Calculated properties

compound	space group	case	functional	remark	result
Ag$_{2}$CuSn	Pmn2$_{1}$, orthorhombic	-1.2% (001) biaxial strain	PBEsol	-	D(E) averaged from about 0.2 eV below to about 0.2 eV above E$_{F}$ 0.256 states/eV per atom; total energy per atom referenced to zero strain 2.367 meV per atom; mean in-plane stress (negative in compression) -1.549 GPa
Hf$_{4}$Si$_{3}$Ge	P2/m, monoclinic	-	PBEsol	-	D(E) averaged from about 0.2 eV below to about 0.2 eV above E$_{F}$ 0.451 states/eV per atom
ScTaSb2Cl2	P2/m	at 8 GPa	PBE	-	D(E) averaged from about 0.2 eV below to about 0.2 eV above E$_{F}$ 0.492 states/eV per atom
Hf$_{2}$Ti$_{7}$	Amm2, orthorhombic	uniaxially strained by +3% along [100], zero transverse strain	PBE	-	D(E) averaged from about 0.2 eV below to about 0.2 eV above E$_{F}$ 1.002 states/eV per atom; total energy per atom referenced to zero strain 11.64 meV per atom; uniaxial normal stress (compression negative) 6.239 GPa
RuCoPdSi6	I4mm	+3.6% biaxial strain in the (110) plane	LAK	-	D(E) averaged from about 0.2 eV below to about 0.2 eV above E$_{F}$ 0.421 states/eV per atom
NaPb	R-3m, rhombohedral	-	PBE	-	D(E) averaged from about 0.2 eV below to about 0.2 eV above E$_{F}$ 0.598 states/eV per atom; mean Fermi speed 7.614 10⁵ m/s
TaMo	Pm-3m, cubic	shear strain of +1.8% between the [001] and [110] directions	LDA (VWN)	-	D(E) averaged from about 0.2 eV below to about 0.2 eV above E$_{F}$ 0.580 states/eV per atom; mean Fermi speed 8.147 10⁵ m/s
hcp Ta	P63/mmc	-	PBE	-	D(E) averaged from about 0.2 eV below to about 0.2 eV above E$_{F}$ 1.339 states/eV per atom
alpha-WB	I41/amd	-	r²SCAN	-	D(E) averaged from about 0.2 eV below to about 0.2 eV above E$_{F}$ 0.285 states/eV per atom
Ti$_{4}$WC$_{5}$	R-3m, rhombohedral	+1.6% (0001) biaxial strain, out-of-plane dimension fixed	LAK	-	D(E) averaged from about 0.2 eV below to about 0.2 eV above E$_{F}$ 0.214 states/eV per atom
Ti$_{4}$ZnSnN$_{2}$	P-6m2, hexagonal	-	PBE	-	D(E) averaged from about 0.2 eV below to about 0.2 eV above E$_{F}$ 0.551 states/eV per atom
TaMoS2Te2	P3m1	-	r²SCAN+rVV10	-	D(E) averaged from about 0.2 eV below to about 0.2 eV above E$_{F}$ 0.535 states/eV per atom
In$_{2}$Fe$_{2}$CSe	P4mm, tetragonal	-	PBE	-	D(E) averaged from about 0.2 eV below to about 0.2 eV above E$_{F}$ 0.518 states/eV per atom
NbSSe	R3m, rhombohedral	-	PBEsol	-	D(E) averaged from about 0.2 eV below to about 0.2 eV above E$_{F}$ 0.884 states/eV per atom; mean Fermi speed 2.333 10⁵ m/s
Ag$_{3}$Sb	Pmm2, orthorhombic	under uniaxial strain of +1% in the [001] direction	r²SCAN+rVV10	-	D(E) averaged from about 0.2 eV below to about 0.2 eV above E$_{F}$ 0.268 states/eV per atom; mean Fermi speed 9.608 10⁵ m/s; total energy per atom referenced to zero strain 0.212 meV per atom; uniaxial normal stress (compression negative) 0.427 GPa
ZrTiSi$_{2}$	Pmmn, orthorhombic	-	PBE	-	D(E) averaged from about 0.2 eV below to about 0.2 eV above E$_{F}$ 0.435 states/eV per atom
Ba3LaBi2	Immm	-	PBEsol	-	D(E) averaged from about 0.2 eV below to about 0.2 eV above E$_{F}$ 1.050 states/eV per atom; G$_{Hill}$ 15.04 GPa; Young's modulus (Voigt–Reuss–Hill average) 38.23 GPa
PtAl	Pm-3m	on the lattice of NiAl	PBEsol	-	D(E) averaged from about 0.2 eV below to about 0.2 eV above E$_{F}$ 0.297 states/eV per atom; mean Fermi speed 10.44 10⁵ m/s
Pd$_{4}$GeSi	P-6m2, hexagonal	at 6 GPa	PBEsol	-	D(E) averaged from about 0.2 eV below to about 0.2 eV above E$_{F}$ 0.487 states/eV per atom
TiMo	R-3m, rhombohedral	-	r²SCAN+rVV10	-	D(E) averaged from about 0.2 eV below to about 0.2 eV above E$_{F}$ 1.152 states/eV per atom; mean Fermi speed 4.269 10⁵ m/s
WCrB$_{8}$	C2/m, monoclinic	+2.4% (010) biaxial strain	PW91	-	D(E) averaged from about 0.2 eV below to about 0.2 eV above E$_{F}$ 0.108 states/eV per atom
TlGaBi$_{2}$	P4/mmm, tetragonal	+1% (001) biaxial strain	PBEsol	doubtful	D(E) averaged from about 0.2 eV below to about 0.2 eV above E$_{F}$ 0.437 states/eV per atom; mean Fermi speed 6.359 10⁵ m/s; total energy per atom referenced to zero strain 0.754 meV per atom
Ta$_{6}$NiZn	Pm-3, cubic	-	LAK	-	D(E) averaged from about 0.2 eV below to about 0.2 eV above E$_{F}$ 1.281 states/eV per atom
tungsten carbide (WC)	Fm-3m, cubic	-1.5% (110) biaxial strain	PBEsol	-	D(E) averaged from about 0.2 eV below to about 0.2 eV above E$_{F}$ 0.510 states/eV per atom; total energy per atom referenced to zero strain 9.530 meV per atom; mean in-plane stress (negative in compression) -10.53 GPa